the reaction Ru(Me-amd)2* + O* → Ru(CH3NC(CH2)NCH3)(Me-amd)* + OH* on Ru(10-11) (Me-amd: N,N'-dimethylacetamidinate) was studied in r2SCAN+rVV10//rev-vdW-DF2 (remark: this method puts whole depositions too far uphill), where its reaction energy at infinite separation of the adsorbed species equals 0.05 eV.
Within rev-vdW-DF2, the reaction Al(N(CH3)2)3* + TiCpCl3* → Al(N(CH3)2)3Cl* + TiCpCl2* on Al-terminated γ-TiAl(110) (remark: this method puts whole depositions too far uphill) is found to have a reaction energy at infinite separation of the adsorbed species of -0.98 eV.
Within r2SCAN+rVV10, the reaction Ru(PhEt)(Et-chd) → Ru(PhEt)* + Et-chd (Ru(PhEt)(Et-chd) = (1-ethyl-1,4-cyclohexadiene)(ethylbenzene)ruthenium) on amorphous HfO2 with 6.7 OH per 100 Å² of surface (lateral cell area: 1.19 nm²) (remark: not checked against measurements; one patch of a glass that a learned potential made) is found to have a ΔE_rxn (separated reactants → adsorbed products) of 0.40 eV, a reaction energy including product desorption, relative to the separated reactants of 1.25 eV and an E_des of the gaseous product of 0.85 eV.
The reaction MoOCl4 → MoOCl3* + Cl* at a full inhibitor layer of trimethoxy(propyl)silane (bound by Si(nPr)(OMe)3 → SiC5H13O2* + CH2O* + ½ H2; 2.0 per nm²) on Mo (110), bare (lateral cell area: 1.54 nm²) was studied in optB88-vdW//r2SCAN+rVV10 (remark: not checked against measurements; the inhibitors move aside, over an unknown barrier), where its ΔE_rxn (separated reactants → adsorbed products) equals -3.32 eV.
Within r2SCAN on r2SCAN+rVV10 geometries, the reaction Ta-N + HF → Ta-F + H-N of one molecule with one Ta-N bond in amorphous phase of Ta3N5 (3-bond average, typical sites) (remark: the same calculation in r2SCAN+rVV10 missed its lab check on reaction energies; a learned potential made the glass; the search is unsure in glasses with a metal; many such bonds gave no path; at some sites the attacked bond doesn't fully break; at some sites the search may have missed a lower form) is found to have an E(product) − E(empty glass) − E(free molecule) of 0.05 eV.
the reaction SiClOCH(CH3)2* → CH3CH(CH3)O* + SiCl* on Si-terminated C54-TiSi2(111) was studied in optB88-vdW//rev-vdW-DF2 (remark: not checked against measurements), where its reaction energy at infinite separation of the adsorbed species equals 0.33 eV.
CH2CCH* -> CHCCH* + H* on IrSi(011) with Si termination, in the b < a < c setting was studied in RPBE//rev-vdW-DF2 (remark: not checked against measurements), where its reaction energy at infinite separation of the adsorbed species equals 0.30 eV.
Within RPBE//rev-vdW-DF2, the reaction Ta(NH3)Cp(CO)* → Ta(NH2)Cp(CO)* + H* on N-terminated ε-TaN(10-11) (remark: this method puts whole depositions too far uphill) is found to have a reaction energy at infinite separation of the adsorbed species of -1.95 eV.
The reaction [C2H3O2]* + Hf(NMe2)4 → NMe2* + [C2H3O2]Hf(NMe2)3 (Hf(NMe2)4 = tetrakis(dimethylamido)hafnium) at a full inhibitor layer of acetic acid (bound by AcOH + NH2* → C2H3O2* + NH3; 4.3 per nm²), less one molecule per cell, on a-Si3N4 with an areal density of 4.3 per nm² for NH2 and 4.3 per nm² for NH (lateral cell area: 1.16 nm²) was studied in optB88-vdW//r2SCAN+rVV10 (remark: not checked against measurements; its edge-sharing tetrahedra may be unusually reactive; one patch of a glass that a learned potential made; the separated products may be too high; the slab has a lower form), where its reaction energy including product desorption, relative to the separated reactants equals -0.88 eV.
*BBB → *B2 + *B over Rh(211) was studied in RPBE//rev-vdW-DF2 (remark: not checked against measurements; the surface itself rearranges), where its reaction energy at infinite separation of the adsorbed species equals 0.04 eV.
the reaction SiICH3* → CH3* + SiI* on Si-terminated hexagonal MoSi2(10-11) was studied in RPBE//rev-vdW-DF2 (remark: not checked against measurements), where its reaction energy at infinite separation of the adsorbed species equals -0.31 eV.
the reaction Ni(EtCp)* + O* → Ni(cyclo[C(CHCH3)CHCHCHCH])* + OH* on Ni(111) was studied in rev-vdW-DF2 (remark: this method puts whole depositions too far uphill), where its reaction energy at infinite separation of the adsorbed species equals 0.15 eV.
loss of one O atom from adsorbed CH3O to the surface, forming CH3* and O*, on Si-terminated NbSi2(10-12) was studied in r2SCAN+rVV10//rev-vdW-DF2 (remark: not checked against measurements; the surface itself rearranges), where its reaction energy at infinite separation of the adsorbed species equals -1.35 eV.
The reaction O-Zr(NMe2)3* → O-Zr(NMe2)(NMeCH2)* + HNMe2 (hydrogen transfer between ligands; following O-H* + Zr(NMe2)4 → O-Zr(NMe2)3* + HNMe2; the grafted Zr is bonded to one O and one OH of the surface) on hydroxylated α-cristobalite SiO2(101) with 4.9 single silanols per nm² (1.63 nm² slab cell) was studied in ωB97M-V//r2SCAN+rVV10 (remark: not checked against measurements; other bonds change too), where its ΔE to the non-interacting products (reaction energy) equals 0.75 eV, its ΔE(ads. products), pre-desorption reaction energy equals 0.22 eV and its desorption energy of the gas-phase product equals 0.53 eV.
Within rev-vdW-DF2//r2SCAN+rVV10, the reaction MoOCl4 → MoOCl3* + Cl* at a full inhibitor layer of 3-hexyne (bound by hexyne → C6H9* + ½ H2; 3.4 per nm²), less one molecule per cell, on W (110), bare (lateral cell area: 1.48 nm²) (remark: not checked against measurements; its electronic state is in doubt) is found to have a ΔE_rxn (separated reactants → adsorbed products) of -4.92 eV.
loss of one H atom from adsorbed AlH2(CH3O) to the surface, forming AlH(CH3O)* and H*, on Al-terminated Al3Ta(110) was studied in optB88-vdW//rev-vdW-DF2 (remark: this method puts whole depositions too far uphill), where its reaction energy at infinite separation of the adsorbed species equals 0.68 eV.
Within rev-vdW-DF2//r2SCAN+rVV10, the reaction Ru(tmm)(CO)3 → Ru(tmm)(CO)2* + CO* (Ru(tmm)(CO)3 = tricarbonyl(trimethylenemethane)ruthenium) at a full inhibitor layer of methanesulfonic acid (bound by MeSO3H → CH3SO3* + ½ H2; 5.4 per nm²), less one molecule per cell, on Cu (111), bare (lateral cell area: 1.48 nm²) (remark: not checked against measurements; the inhibitors move aside, over an unknown barrier; the reference layer relaxed to a lower form) is found to have a ΔE_rxn (separated reactants → adsorbed products) of 0.57 eV.
Within r2SCAN+rVV10, the reaction MoO2Cl2 → MoO2Cl2(Cl)* (in which the surface's Si-Cl bond parts, with what it took from the surface in brackets) on dimerized Si(100)-(2×1) surface saturated with one Cl atom per dimer atom (lateral cell area: 1.18 nm²) (remark: not checked against measurements) is found to have a ΔE_rxn (separated reactants → adsorbed products) of -0.51 eV.
Within RPBE//r2SCAN+rVV10, the reaction 2 Bi (top layer) → Bi2(g) + a dimer vacancy (desorption of a group V dimer) at the two atoms of one dimer (bare Bi and bare Bi) on clean Si(001)-2×1, strained by −3.0% in its plane, with its top layer of Bi (2.22 nm² slab cell) (remark: not checked against measurements; for the first to leave a perfect terrace; its electronic state is in doubt) is found to have a ΔE to the non-interacting products (reaction energy) of 0.43 eV.
The reaction C(CH3)3* → H* + CH2C(CH3)2(g) (β-hydride elimination; the group's β H atom goes to a surface Ge atom that is two bonds from its site) at the two atoms of one dimer (Ge-C(CH3)3 and Ge-H) on otherwise clean Si(001)-2×1, with its top layer of Ge (2.36 nm² cell) was studied in rev-vdW-DF2//r2SCAN+rVV10 (remark: not checked against measurements; a state with two lone dangling bonds may have a lower, spin-polarized form), where its ΔE(ads. products), pre-desorption reaction energy equals 0.85 eV.
Within HSE06-D3(BJ)//r2SCAN+rVV10, the reaction BH2* → BH* + H* (decomposition of an adsorbed fragment; the group's H moves to a surface Si atom that is three or more bonds from its site, and its B atom bonds to a surface Si atom that is two bonds from its site) at the two atoms of one dimer (Si-BH2 and Si-H) on otherwise clean silicon (001) surface with 2×1 periodicity and a single carbon atom immediately below the reaction site (2.36 nm² slab cell) (remark: not checked against measurements; the surface rearranged as it relaxed) is found to have an energy of reaction of -0.16 eV.
HI* + O* → OH* + I* on RhAl (110), mixed Al–Rh terminated surface was studied in r2SCAN+rVV10//rev-vdW-DF2 (remark: not checked against measurements), where its reaction energy at infinite separation of the adsorbed species equals -1.59 eV.
Within r2SCAN+rVV10//rev-vdW-DF2, the reaction SiCl3N(CH3)2* → SiCl2N(CH3)2* + Cl* on Ru/Si-terminated CsCl-type RuSi(110) (remark: not checked against measurements) is found to have a reaction energy at infinite separation of the adsorbed species of -0.81 eV.
Within ωB97M-V//r2SCAN+rVV10, the etch step *Zn + *OH + HCl(g) → *Zn-Cl + H2O(g) (HCl turning OH into H2O, with its Cl going to Zn; once the site has reacted with 1 HCl) on bare amorphous InGaZnO4 (1.16 nm² cell) (remark: not checked against measurements; one patch of a glass that a learned potential made) is found to have a reaction energy at infinite separation of both reactants and products of 0.40 eV.